We ran optB88-vdW//rev-vdW-DF2 on the elementary step *SiI3OC(CH3)(CHC(CH3)(O)) → *SiI2OC(CH3)(CHC(CH3)(O)) + *I over Ru/Si-terminated RuSi(110) (CsCl type) (remark: not checked against measurements; a lower, chelated state may have been missed) and found that its reaction energy relative to isolated adsorbed species, without coadsorbate interactions is -1.72 eV.
We ran optB88-vdW//rev-vdW-DF2 on the reaction CH2C(O)CC(CH)O* → CH2C(O)CCO* + CH* on Ir(211) (remark: not checked against measurements) and found that its reaction energy relative to isolated adsorbed species, without coadsorbate interactions is -0.05 eV.
We ran rev-vdW-DF2 on the elementary step Al(CH3)2Cl* + IrCl(CO)3* → Al(CH3)2Cl2* + Ir(CO)3* on Al/Ir-terminated IrAl(110) (remark: this method puts whole depositions too far uphill) and found that its reaction energy relative to isolated adsorbed species, without coadsorbate interactions is -0.01 eV.
We ran HSE06-D3(BJ)//r2SCAN+rVV10 on the reaction Ga(CH3)2* → GaCH3* + CH3* (decomposition of an adsorbed fragment; the group's CH3 moves to a surface Ga atom that is three or more bonds from its site, and its Ga atom bonds to a surface N atom that is two bonds from its site) at two bonded surface atoms (Ga-H and N-Ga(CH3)2) on otherwise uncovered (10-10) surface of GaN (slab model with a 1.32 nm² lateral cell) (remark: not checked against measurements) and found that its ΔE_rxn is -0.17 eV and its ΔEr (product at best site found) is -0.37 eV.
We ran r2SCAN+rVV10//rev-vdW-DF2 on the reaction Ti(CH3CH(CH3)O)(CH3C(CH3)O)* → Ti(CH3CH(CH3)O)* + CH3C(CH3)O* on Si-terminated C49-TiSi2(021) (axes a < c < b) (remark: this method puts whole depositions too far uphill; the surface itself rearranges) and found that its reaction energy relative to isolated adsorbed species, without coadsorbate interactions is 0.72 eV.
When the reaction [C6H6N]* + Hf(MeCp)2Me(OMe) → Me* + [C6H6N]Hf(MeCp)2(OMe) (Hf(MeCp)2Me(OMe) = methoxo(methyl)bis(methylcyclopentadienyl)hafnium) at a full inhibitor layer of aniline (bound by aniline + OH* → C6H6N* + H2O; 4.2 per nm²) on amorphous HfO2 with 6.7×10¹⁴ OH/cm² (1.19 nm² of surface per supercell) is calculated with rev-vdW-DF2//r2SCAN+rVV10 (remark: not checked against measurements; one patch of a glass that a learned potential made), the adsorbed-product state energy with respect to the isolated reactants is -0.44 eV and the reaction energy from the separated reactants to the separated products is 0.38 eV.
When the bond scission of adsorbed Si3H8 that gives SiH3SiH2* and SiH3* on Si-terminated MoSi2(112) with the tetragonal crystal structure is calculated with RPBE//rev-vdW-DF2 (remark: not checked against measurements), the reaction energy relative to isolated adsorbed species, without coadsorbate interactions is -1.36 eV.
We ran r2SCAN+rVV10 on the reaction SiH2CH3* → SiH2* + CH3* (decomposition of an adsorbed fragment; the group's CH3 moves to a surface Ge atom that is two bonds from its site, and its Si atom bonds to a surface Ge atom that is two bonds from its site) at the two atoms of one dimer (Ge-SiH2CH3 and Ge-H) on otherwise clean Si(001)-2×1, with its top layer of Ge (2.36 nm² cell) (remark: not checked against measurements) and found that its ΔEr (product at best site found) is -0.16 eV.
When the reaction N-H* + MgCp2 → N-Mg(C5H5)* + CpH (first ligand exchange) on Si(100)-(2×1), with one NH2 and one H on each dimer, and every NH2 on the same side of the row (1.18 nm² cell) is calculated with RPBE//r2SCAN+rVV10 (remark: not checked against measurements), the reaction energy from separated reactants to separated products is 0.14 eV, the E(adsorbed products before desorption) − E(separated reactants) is 0.61 eV and the energy required to desorb the gaseous product is -0.47 eV.
When CH2CH(CH2)O(ads) → CH2CHO(ads) + CH2(ads) on Mo(110) is calculated with optB88-vdW//rev-vdW-DF2 (remark: not checked against measurements), the reaction energy relative to isolated adsorbed species, without coadsorbate interactions is -0.33 eV.
We ran HSE06-D3(BJ)//r2SCAN+rVV10 on the reaction [C5H9O2]* + MoO2Cl2 → Cl* + [C5H9O2]MoO2Cl at a full inhibitor layer of pivalic acid (bound by tBuCOOH + NH2* → C5H9O2* + NH3; 3.4 per nm²) on amorphous Si3N4 with 4.3 NH2 and 4.3 NH per nm² (1.16 nm² cell) (remark: not checked against measurements; its edge-sharing tetrahedra may be unusually reactive; one patch of a glass that a learned potential made; the slab has a lower form) and found that its reaction energy from the separated reactants to the separated products is 0.30 eV.
We ran ωB97M-V//r2SCAN+rVV10 on the reaction O-H* + AlMe2(OiPr) → O-AlMe(OiPr)* + CH4 (AlMe2(OiPr) = isopropoxodimethylaluminium) on amorphous SiO2 with 4.1×10¹⁴ OH/cm² (1.45 nm² of surface per supercell) (remark: not checked against measurements; one patch of a glass that a learned potential made; the gaseous product is hardly bound there; the slab has a lower form) and found that its adsorbed-product state energy with respect to the isolated reactants is -2.39 eV.
We ran r2SCAN+rVV10//rev-vdW-DF2 on the elementary step *SiOC(CH3)(CHC(CH3)(O)) → *acac + *Si over Rh(211) (acac: acetylacetonate) (remark: not checked against measurements; the slab's lower magnetic state isn't used) and found that its reaction energy relative to isolated adsorbed species, without coadsorbate interactions is 0.37 eV.
We ran RPBE//rev-vdW-DF2 on the elementary step RuO(C2H5)F3* + H* → RuOF3* + C2H6* on Ru(0001) (remark: this method puts whole depositions too far uphill) and found that its reaction energy relative to isolated adsorbed species, without coadsorbate interactions is -0.40 eV.
We ran r2SCAN+rVV10 on the reaction Ru(tmm)(CO)3 → Ru(tmm)(CO)2* + CO (Ru(tmm)(CO)3 = tricarbonyl(trimethylenemethane)ruthenium) at a full inhibitor layer of acetylacetone (enol) (bound by Hacac + OH* → C5H7O2* + H2O; 2.0 per nm²), less one molecule per cell, on amorphous TiO2 with 4.1×10¹⁴ OH/cm² (1.46 nm² of surface per supercell) (remark: not checked against measurements; one patch of a glass that a learned potential made) and found that its adsorbed-product state energy with respect to the isolated reactants is 0.48 eV and its reaction energy from the separated reactants to the separated products is 0.73 eV.
We ran rev-vdW-DF2 on the reaction CH3CH(CH3)NCCH2* → CH3CH(CH3)N* + CH2C* on Al/Ni-terminated NiAl(110) (remark: not checked against measurements) and found that its reaction energy relative to isolated adsorbed species, without coadsorbate interactions is -0.18 eV.
We ran RPBE//rev-vdW-DF2 on the reaction Ti(CH3)2Cl2* + H* → Ti(CH3)Cl2* + CH4* on Al-terminated Al3Ti(110) (remark: this method puts whole depositions too far uphill) and found that its reaction energy relative to isolated adsorbed species, without coadsorbate interactions is -0.65 eV.
We ran rev-vdW-DF2 on the dissociation of adsorbed CHNH to adsorbed CH and NH on N-terminated ε-TaN(10-11) (remark: not checked against measurements) and found that its reaction energy relative to isolated adsorbed species, without coadsorbate interactions is -0.80 eV.
When the elementary step WO(CH3)F3* + H* → WOF3* + CH4* on W(110) is calculated with RPBE//rev-vdW-DF2 (remark: this method puts whole depositions too far uphill), the reaction energy relative to isolated adsorbed species, without coadsorbate interactions is -0.83 eV.
When the reaction SiI2* → SiI* + I* on Si-terminated MnP-type RhSi(011) (axes b < a < c) is calculated with r2SCAN+rVV10//rev-vdW-DF2 (remark: not checked against measurements), the reaction energy relative to isolated adsorbed species, without coadsorbate interactions is 0.05 eV.
We ran r2SCAN+rVV10//rev-vdW-DF2 on isomerization of the cyclic adsorbate cyclo[CH(O)CHCHCHCH]* to ring-opened CHCHCHCHCHO* on Cu(111) (remark: not checked against measurements) and found that its reaction energy relative to isolated adsorbed species, without coadsorbate interactions is 0.06 eV.
When the reaction Ti(CH3CH(CH3)O)2* → Ti(CH3CH(CH3)O)* + CH3CH(CH3)O* on N/Ti-terminated TiN(100) is calculated with r2SCAN+rVV10//rev-vdW-DF2 (remark: this method puts whole depositions too far uphill), the reaction energy relative to isolated adsorbed species, without coadsorbate interactions is 1.73 eV.
We ran rev-vdW-DF2 on the reaction SiCH3* → CH3* + Si* on Si-terminated TiSi(210) (axes b < c < a) (remark: not checked against measurements) and found that its reaction energy relative to isolated adsorbed species, without coadsorbate interactions is 0.26 eV.
We ran optB88-vdW//r2SCAN+rVV10 on the reaction HfCpCl3 → Hf(C5H5)Cl2* + Cl* (HfCpCl3 = trichloro(cyclopentadienyl)hafnium) on a-WO3 surface (4.1 OH nm⁻²) representing the native oxide of tungsten (1.46 nm² of surface per supercell) (remark: not checked against measurements; one patch of a glass that a learned potential made) and found that its adsorbed-product state energy with respect to the isolated reactants is -0.20 eV.